{"compound": "MgLaAg2Hg2", "space_group": "P-3m1", "method": "DFT-r2SCAN", "lowest optical phonon at the zone centre (negative if imaginary) [cm⁻¹]": 28.14}
{"compound": "ordered SnS0.25Se0.25Te0.5", "space_group": "R-3m, rhombohedral", "system": "P = 3 GPa", "method": "PET-OMat-S (machine-learned potential)", "remark": "without LO-TO splitting", "highest zone-center phonon [cm⁻¹]": 195}
{"compound": "ordered Ga0.2Al0.8P0.4As0.6", "space_group": "Imm2, orthorhombic", "method": "DFT-r2SCAN", "volume [Å³ per atom]": 22}
{"compound": "WTa2CB2", "space_group": "Amm2, orthorhombic", "method": "DFT-r2SCAN", "formation energy [eV per atom]": 0.0}
{"compound": "TaP", "space_group": "P-62m", "method": "RPA@r2SCAN", "formation energy [eV per atom]": -0.4}
{"compound": "Ba2C3", "space_group": "Pnnm, orthorhombic", "method": "PBEsol+D3(BJ)", "formation energy [eV per atom]": 0.0}
{"compound": "VMoTa2C4", "space_group": "Pmm2, orthorhombic", "method": "DFT-PBEsol", "volume [Å³ per atom]": 10}
{"compound": "RhCo", "space_group": "Amm2, orthorhombic", "system": "lattice parameters set to FeCo values", "method": "AM05", "density of states within about 0.2 eV of the Fermi level [states/eV per atom]": 1.540, "spin polarisation near the Fermi level [%]": 18.94, "largest spin moment on one atom [μB]": 0.610}